Computed values

| compound | symmetry | case | functional | remark | electron affinity χ [eV] |
|---|---|---|---|---|---|
| BeCdSe2 (010) surface | Pmc2_1, orthorhombic | 13.9 Å thin film | GGA-PBEsol | - | 3.73 |
| Cs2PtF6 (110) surface | Fm-3m, cubic | 9.5 Å thin film | vdW-DF-C09 | - | 4.08 |
| NaCaClBr2 (100) surface | Cmcm, orthorhombic | 8.2 Å thin film | GGA-PBEsol | - | 2.59 |
| Mg6Si2N (111) surface | Fm-3m, cubic | 9.8 Å thin film | r²SCAN | - | 3.62 |
| WMoSSe3 | - | sheet | r²SCAN | doubtful | 4.10 |
| Ga2SSeTe (010) surface | Cc, monoclinic | 13.7 Å thin film | r²SCAN | - | 4.40 |
| FeSeO4 (100) surface | Pmn2_1, orthorhombic | 11.9 Å thin film | EV93 | not the ground state | 4.47 |
| In2SeS | P6_3mc, hexagonal | free-standing 2D crystal, 2 ML | HISS | - | 4.19 |